| Compound | Symmetry | System | Functional | Remark | Surface energy γ [J m-2] |
|---|---|---|---|---|---|
| (100) RhCu3 surface | I4/mmm, #139 | film 7.3 angstroms in thickness | hybrid DFT (HSE06) | doubtful: it includes the strain energy of another functional's geometry | 1.6 |
| (100) Nb2TiVO8 surface | Imm2, #44 | film 10.0 angstroms in thickness | DFT-PBEsol | doubtful: a label or description may not fit the structure that was computed | 0.7 |
| Sr2Pd4P3 | I-4m2 | (100) surface, 8.4 Å film | DFT (r2SCAN) | - | 1.2 |
| (100) Zr2TaSi2 surface | P4/mbm, #127 | film 10.2 angstroms in thickness | vdW-DF-C09 | doubtful: it includes the strain energy of another functional's geometry | 3.0 |
| (110) Mg2Rh3In surface | P4/mmm, #123 | film 4.4 angstroms in thickness | hybrid DFT (HSE06) | doubtful: it includes the strain energy of another functional's geometry | 1.6 |
| (100) Co2NiAl5 surface | I4mm, #107 | film 9.9 angstroms in thickness | DFT-PBEsol | - | 1.6 |
| K2Pd3Te4 | Fmmm | (001) surface, 6.7 Å film | DFT-PBEsol | - | 0.1 |
| (100) In2GaAlTe4 surface | I-42m, #121 | film 12.4 angstroms in thickness | hybrid DFT (HSE06) | - | 0.1 |
| (10-10) Ti2PtAl3 surface | P6_3/mmc, #194 | film 13.4 angstroms in thickness | hybrid DFT (HSE06) | doubtful: it includes the strain energy of another functional's geometry | 1.7 |
| (110) HgSnBi2 surface | Fm-3m, #225 | film 13.5 angstroms in thickness | WC | doubtful: it includes the strain energy of another functional's geometry | 0.4 |
| (010) Cu7Zn2Ga2 surface | Imm2, #44 | film 16.2 angstroms in thickness | MS-B86bl | doubtful: it includes the strain energy of another functional's geometry | 1.3 |
| (100) K2CdSiTe4 surface | I-42m, #121 | film 12.7 angstroms in thickness | revTPSS | doubtful: it includes the strain energy of another functional's geometry | 0.2 |
| (11-20) BaPdAg2 surface | R-3m, #166 | film 9.3 angstroms in thickness | rev-vdW-DF2 | doubtful: it includes the strain energy of another functional's geometry | 0.9 |
| (10-10) SrPd2Ga surface | P6_3/mmc, #194 | film 7.5 angstroms in thickness | DFT-PBEsol | - | 1.3 |
| (110) TiAu2Al surface | P4/mmm, #123 | film 4.3 angstroms in thickness | DFT (r2SCAN) | - | 1.2 |
| (100) LiFeO3 surface | Pnna, #52 | film 9.5 angstroms in thickness | DFT (r2SCAN) | not the ground state | 1.2 |
| (110) Sc2HfIn3 surface | P4/mmm, #123 | film 6.7 angstroms in thickness | DFT-PBEsol | - | 1.2 |
| (110) V2CrCo surface | P4/mmm, #123 | film 4.1 angstroms in thickness | PBEsol+SOC | doubtful: it includes the strain energy of another functional's geometry | 2.9 |
| (001) orthorhombic Cu3Ge surface | - | film 13.5 angstroms in thickness | DFT (r2SCAN) | - | 1.0 |
| (11-20) KTlO2 surface | R-3m, #166 | film 8.6 angstroms in thickness | DFT (LDA) | doubtful: it includes the strain energy of another functional's geometry | 0.8 |
| (100) ReCr2O6 surface | P4_2/mnm, #136 | film 4.5 angstroms in thickness | DFT-PBEsol | - | 1.4 |
| Rb2KCoH6 | Fm-3m | (110) surface, 5.9 Å film | PET-OMat-S+D3(BJ) (machine-learned potential) | - | 0.4 |
| (11-20) AlSnO3 surface | P-31m, #162 | film 5.0 angstroms in thickness | HISS | doubtful: it includes the strain energy of another functional's geometry | 1.1 |
| (010) InGaAsSb surface | Cm, #8 | film 6.5 angstroms in thickness | PET-MAD-S 1.6+D3(BJ) (machine-learned potential) | - | 0.7 |
| (11-20) NaGaSi surface | P6_3/mmc, #194 | film 6.1 angstroms in thickness | SevenNet-0 (machine-learned potential) | - | 0.7 |
| CdSn4Se5 | I4/m | (100) surface, 9.3 Å film | PET-MAD-S 1.6 (machine-learned potential) | - | 0.3 |
| (010) In2Ga2STe5 surface | Cm, #8 | film 8.3 angstroms in thickness | hybrid DFT (HSE06) | - | 0.2 |
| (10-10) Ti3Ir2Ge3 surface | P-62m, #189 | film 6.1 angstroms in thickness | MACE-MPA-0 (machine-learned potential) | - | 2.0 |
| MgPtCuIn | F-43m | (110) surface, 9.0 Å film | HSEsol | doubtful: it includes the strain energy of another functional's geometry | 1.1 |
| L12 TiIr3 | Pm-3m | (311) surface, 6.9 Å film | DFT (r2SCAN) | - | 3.3 |
| CaAlSi | I41md | (110) surface, 13.4 Å film | DFT (LDA) | doubtful: it includes the strain energy of another functional's geometry | 1.0 |
| (10-10) Ta2PdAl3 surface | P6_3/mmc, #194 | film 13.4 angstroms in thickness | DFT (r2SCAN) | - | 2.3 |